First-principles data

Q: What does r²SCAN give for an In atom (bonded to 5 O; 3.82 Å from the defect) at an O vacancy holding one H (charge +1; as H on metal; the missing O was bonded to 4 In; nearest metals In at 2.1 Å, In at 2.2 Å, In at 2.3 Å, In at 2.8 Å and In at 3.8 Å) in amorphous phase of In-Ga-Zn-O with 4:1:1 cation stoichiometry (remark: such values missed their lab check, which had only other elements; a learned potential made the glass)?
A: The quadrupole coupling C_Q of ¹¹⁵In is 269 MHz and the field-gradient asymmetry η is 0.11.